According to r²SCAN, Si on As's site next to interstitial H in cubic BAs (space group F-43m) (charge 0, Cs symmetry, atom: the defect's H, with 1 B and 1 Si as neighbours) has a bond angle θ(B-H-Si) of 144 degrees.